| Compound | Space group | Case | Method | Remark | Result |
|---|---|---|---|---|---|
| CdCu2SiS2Te2 | C2 | point defect Sb(Te), substitution level 1/8 | rVV10 | doubtful: it includes the strain energy of another functional's geometry | substitution energy E_sub 0.89 eV |
| RhIr2Cr | Amm2 | neutral point defect V(Cr) (site 1 of 2), pure-element reservoirs, 32-atom supercell | MACE-MPA-0 (machine-learned potential) | - | formation energy E_f 2.67 eV |
| SnGaPdSc3 | I4/mmm | - | LDA (VWN) | - | calculated bandgap energy 0.00 eV |
| Zn3WZr4 | P4/mmm | (110) surface, 11.8 Å thick film | GGA-PBEsol | - | average DOS within approximately ±0.2 eV of the Fermi level 0.851 states/eV per atom |
| Al6MoNb | C2/m | (010) surface, 9.7 Å thick film | GGA-PBEsol | - | electron work function 4.47 eV |
| W12V14Ti | I4/mmm | - | LAK | - | average DOS within approximately ±0.4 eV of the Fermi level 1.021 states/eV per atom |
| Ag2Cu | P4/nmm | Pd substituting for Ag (13-fold site), 1 in 16 | HSE | - | average DOS within approximately ±0.4 eV of the Fermi level 0.239 states/eV per atom |
| CuAu2Pd5 | I4/mmm | neutral point defect Pd(Au), pure-element reservoirs, 32-atom supercell | HSE | doubtful: it includes the strain energy of another functional's geometry | formation energy E_f 0.29 eV |
| CdS | R3m | (11-20) surface, 10.3 Å thick film | HSE | - | mean distance to the closest neighbouring atom 2.496 angstrom; height difference between the highest and lowest nuclei in the film 8.603 angstrom; minimum nearest-neighbour distance 2.445 angstrom |
| Ag8Au | I4/mmm | (110) surface, 18.2 Å thick film | GGA-PBEsol | - | average DOS within approximately ±0.2 eV of the Fermi level 0.261 states/eV per atom |
| NbScO4 | C2/m | (110) surface, 11.1 Å thick film | HISS+SOC | doubtful: it includes the strain energy of another functional's geometry | surface energy σ 0.80 J/m² |
| NbZr4CN4 | R-3m | neutral point defect B(i), pure-element reservoirs, 30-atom supercell | TM | doubtful: it includes the strain energy of another functional's geometry | formation energy E_f 3.88 eV |